First-principles data

WC predicts that barium lanthanum bismuth oxide (Ba2LaBiO6) (No. 225) has an enthalpy of formation of -2.40 eV atom⁻¹.